First-principles data

formula & space group & case & method & result \\
\hline
PtNi3 & P63/mmc & Co substituting for Ni, 1 in 18 & SevenNet-l3i5 (machine-learned potential) & substitutional energy 0.1 eV \\
(101)-oriented Ta2La3N6 surface & I4/mmm & film 7.9 angstroms in thickness & optB88-vdW & electronic density of states near the Fermi level (within about 0.2 eV) 0.178 states/eV per atom \\